Simulation summary

At the r2SCAN ΔSCF on r2SCAN+rVV10 geometries level, a surface C atom (bonded to 3 C, and to C of the adsorbate; 0.1 Å above the adsorbate-free surface's top heavy atom) beside intact adsorbed acetic acid on hydrogen-free diamond(100) (2×1) symmetric-dimer surface (coverage 0.99 per nm²) (remark: a lower magnetic state wasn't used; at best metastable, as a reacted form is lower) shows an E_B(C 1s) (adsorbate-free surface E_vac = 0, calibrated to one experimental line) of 290.34 eV, a C 1s core-level shift with respect to the substrate line of -0.62 eV, an initial-state contribution to the C 1s core-level shift relative to the substrate peak of -0.63 eV and a final-state (screening) contribution to the C 1s binding energy shift from the substrate line of 0.01 eV.
According to DFT (r2SCAN), AlP (space group F-43m) (in tension along [100], other stresses relaxed) has a minimum acoustic wave modulus ρv_min² (20% strain in tension) of 9.1 GPa, a minimum acoustic wave modulus ρv_min² (27.5% strain in tension) of 3.7 GPa and a minimum acoustic wave modulus ρv_min² (30% strain in tension) of 2.1 GPa.
According to hybrid DFT (HSE06), Ga-vacancy defect near the interface of a pseudomorphically strained Al₀.₂₅Ga₀.₇₅N epilayer on GaN(0001) (1.0 Å into the GaN from interface 1, the Ga face, (0001), of GaN against Al0.25Ga0.75N, at a site bonded to 4 N) (remark: one site in one model; this method missed its lab check) has a vertical charge transition level above the GaN VBM (charge 0 → -1) of 1.85 eV, a relaxation energy after the vertical transition from charge 0 to -1 of 0.47 eV, a vertical charge transition level above the GaN VBM (charge -1 → 0) of 0.89 eV, a relaxation energy after the vertical transition from charge -1 to 0 of 0.49 eV and a ΔQ (0/-1) of 1.7 amu^½ Å.
At the DFT (r2SCAN) level, an O atom (bonded to 3 In; 2.54 Å from the defect) at interstitial H (charge -1; as H on metal; nearest metals Ga at 1.8 Å, In at 2.1 Å, In at 2.4 Å, In at 3.3 Å and Ga at 3.5 Å) in In-Ga-O in the amorphous phase (In:Ga at. ratio 1:2) (remark: such values missed their lab check; a learned potential made the glass; usually not the lowest form at this charge; includes a lasting rearrangement of the glass) shows an oxygen-17 quadrupolar coupling C_Q of 5.42 MHz and an EFG asymmetry parameter η of 0.49.
At the r2SCAN-D4/SMD//B3LYP-D4 level, the aqueous cleavage of the Ge-O bond of Ge(GeH3)3-OGeH3 (a cluster model of germanium's native oxide) by HF with H3O⁺ (3 further explicit waters, etchant at 1 mol/L, its parts already together, associative path) (remark: this method missed its lab check) shows a G(TS1) − G(separated reactants) for Ge–F bond formation with H transfer at 25 °C of 20.7 kJ mol⁻¹, a Gibbs free energy of the intermediate (adduct) relative to the separated reactants at 25 °C of 12.7 kJ mol⁻¹ and a relative free energy of the product complex (PC) at 25 °C, with the sum of the isolated reactants set to zero of 3.5 kJ mol⁻¹.
At the DFT (r2SCAN) level, an O atom (bonded to 4 In; 2.95 Å from the defect) at interstitial H (charge -1; as H on metal; nearest metals In at 1.9 Å, In at 1.9 Å, In at 2.8 Å, Ga at 3.0 Å and Ga at 3.1 Å) in amorphous multicomponent oxide with In, Ga and Zn cations in a mole ratio of 2:3:1 (remark: not checked against measurements; a learned potential made the glass; usually not the lowest form at this charge; includes a lasting rearrangement of the glass; without the cell's charged background, about 0.2 eV higher per unit of positive charge; with the core hole its sign may differ) shows an initial-state O 1s binding energy relative to the average for oxygen in the defect-free film of -0.17 eV and an O 1s binding energy shift without final-state effects, relative to the same atom in the absence of the defect of 0.28 eV.
According to r2SCAN+rVV10, a surface F atom (bonded to Al, and to In of the adsorbate; 0.1 Å below the adsorbate-free surface's top heavy atom; one of 2 alike) beside reacted InMe3 (split into C2H6In (on Al and F) and CH3 (on Al)) on AlN(0001) with a 3:4 ratio of adsorbed F to top-layer Al (coverage 1.00 per nm²) (remark: the slab has an unscreened polarization field; other products may be lower) has a d(F–Al) of 1.72 Å and a fluorine–indium bond distance to the adsorbate of 2.22 Å.
According to RPBE-D3//r2SCAN+rVV10, atomic N adsorbed on amorphous Si2N2O with 1.7 NH2, 3.4 OH and 3.4 NH per nm² (coverage 0.85 per nm²) (remark: not checked against measurements; one small patch, and a learned potential made the glass; the surface is metastable, as it has a lower form; a bond of the surface opens) has an adsorbate binding energy E_b (more negative = stronger binding) of -2.72 eV and an adsorption energy relative to ½ N₂ of 2.33 eV.
According to r2SCAN+rVV10, the etch step F(g) → F (on its neighbour Ge), with none of the surface's bonds parted (the first reaction of F• near the Ge-Ge back bond of (*Ge)2GeBr2; once the site has reacted with 1 Br2) on Ge(100)-(2×1), with one Br on each dimer atom (1.28 nm² cell) (remark: includes the strain of a crowded layer; its electronic state is in doubt; one ligand starts as a bridge to another atom) has a zero-point energy correction to the reaction energy, from separated reactants to product of 0.04 eV.
At the DFT (r2SCAN) level, carbon-doped InSb (F-43m) with a dopant concentration of 2.3×10²⁰ atoms/cm³ (1.56% of the antimony replaced) (periodic array of neutral dopants, at the undoped r2SCAN+rVV10 lattice, no spin-orbit coupling) (remark: the same calculation in HSE06 missed its lab check) shows an optical effective mass of the valence-band holes of 0.373 mₑ and a bare plasma frequency ω_p of 0.913 eV.
According to r2SCAN+rVV10//rev-vdW-DF2, the reaction Rh(hfac)(CO)2* + O* → Rh(hfac)(CO)* + CO2* on Rh(211) precovered with 5.6 O per nm² (1.78 nm² cell, hfac: hexafluoroacetylacetonate) (remark: the same calculation in rev-vdW-DF2 missed its lab check on clean surfaces' barriers; the barrier may be too high, as the path starts above the reactants' lowest state; the clean surface's value is doubtful; the barrier may be too low, as DFT didn't follow the whole path; the slab's lower magnetic state isn't used; it binds differently on the clean surface; the clean surface's cell may differ in width) has a transition-state energy relative to that on the clean surface, both referenced to the gas phase of 2.74 eV.
At the r2SCAN-D4/SMD//B3LYP-D4 with no outer waters level, the aqueous conversion of [Ba(H2O)9]²⁺ (tricapped trigonal prismatic, singlet) to [Ba(H2O)7]²⁺ (capped trigonal prismatic, singlet) (balanced by liquid water) (remark: not checked against measurements) shows a standard ΔG at 25 °C of 5.3 kJ mol⁻¹.
According to r2SCAN+rVV10, the etch step CF4(g) → CF2 (on 1 Al) + 2 F (each on 1 Al) (CF4 breaking its C-F bond) on clean Al(111) slab (1.10 nm² cell) (remark: not checked against measurements) has a barrier height measured from the adsorbed state of 1.25 eV, an apparent activation barrier relative to the separated reactants of 1.10 eV, a transition-state energy relative to the final state, E_TS − E_FS of 2.90 eV and an overall barrier height, max(E_j − E_i) for state j after state i of 1.25 eV.
At the DFT-LDA level, a bilayer of BiTeI (Te-Bi-I from the bottom) sliding from AbC AbC to AbC BcA stacking (sites lettered from the bottom, anions in capitals) (remark: not checked against measurements) shows a unit-cell parameter frozen at the single-layer value of 4.281 Å, a change in the potential step ΔV = V(vacuum above) − V(vacuum below) of 33.3 mV, a switchable out-of-plane polarization P_2D (half the absolute change in dipole per area) of 0.147 pC/m, an interlayer sliding barrier out of the AbC AbC stacking of 33.51 meV per unit cell, a sliding barrier normalized by interface area, out of AbC AbC stacking of 2.111 meV/Å^2 and a sliding energy barrier from AbC BcA stacking of 15.65 meV per unit cell.
According to rev-vdW-DF2, the reaction Mo(N(CH3)2)2* → Mo(N(CH3)2)* + N(CH3)2* on Mo/Si-terminated tetragonal MoSi2(110) (remark: this method missed its lab check) has an E_a from the adsorbed reactant of 1.54 eV.
At the r2SCAN with a full core hole level, an O atom (neighbours In at 2.06 Å (which has 4 O), In at 2.07 Å (4 O), In at 2.17 Å (6 O); 2.48 Å from the defect) at an O vacancy (charge +2; the missing O was bonded to 3 In; nearest metals In at 2.1 Å, In at 2.2 Å, In at 2.4 Å, Ga at 3.2 Å and In at 3.3 Å) in InGaZnO₄ in the amorphous state (1 eV broadening, energy scale calibrated to ZnO's measured peak) (remark: such values missed their lab check; a learned potential made the glass) shows an O K-edge absorption onset at a cross section of 0.25 Mb of 531.19 eV, a spectral centroid E_c of the oxygen K-edge absorption in the range 528 to 548 eV of 538.00 eV, an energy of the 1st of 2 peaks in the oxygen K-edge X-ray absorption spectrum of 532.4 eV and an energy position of oxygen K-edge XANES peak 2 of 2 of 535.9 eV.